Computed values

Compound; Symmetry; Functional; Nearest-neighbour Cu–S distance [Å]; Nearest-neighbour Pu–S distance [Å]; Nearest-neighbour Sr–S distance [Å]
Sr2CuPuS5; Cmc21, no. 36; r²SCAN; 2.24; 2.62; 2.97